r2SCAN+rVV10 gives ScNiBa2SbO3 [P4/nmm] a magnetic moment of 0.0 μB/atom.
r2SCAN+rVV10 gives BeMg2Te3 [Cmc21] a magnetic moment of 0.0 μB/atom.
r2SCAN gives Pb3AuLa [I4mm] a magnetic moment of 0.0 μB/atom.
r2SCAN+rVV10 gives Bi2Sr2Se5 [P-3m1] a magnetic moment of 0.0 μB/atom.
r2SCAN predicts that Al9Au2PtBa3 [P4/nmm] has a magnetic moment of 0.0 μB/atom.
r2SCAN+U predicts that Fe2Ca2O5 [R-3m] has a magnetic moment of 0.0 μB/atom.
r2SCAN gives PbPd6Li [P63/mmc] a magnetic moment of 0.0 μB/atom.
r2SCAN+rVV10 gives ZnBiO2F [P4mm] a magnetic moment of 0.0 μB/atom.
r2SCANh predicts that Zn15PbSn8Si8As32 [P-4] has a magnetic moment of 0.0 μB/atom.
r2SCAN predicts that NdCu3Ni4O12 [Im-3] (remark: 4f moments left out) has a magnetic moment of 0.2 μB/atom.
r2SCAN predicts that RbSbO2 [C2/c] has a magnetic moment of 0.0 μB/atom.
r2SCANh predicts that Ti15AuCa16O48 [P-1] (remark: the magnetic order is undecided) has a magnetic moment of 0.0 μB/atom.
r2SCAN+D4 predicts that LaC9 [P-3m1] has a magnetic moment of 0.0 μB/atom.
r2SCAN gives NaNb4C3S2 [P-3m1] a magnetic moment of 0.0 μB/atom.
r2SCAN0 predicts that Mg15BeO16 [F-43m] has a magnetic moment of 0.0 μB/atom.
r2SCAN gives Al11Mo14B14 [Cmmm] a magnetic moment of 0.0 μB/atom.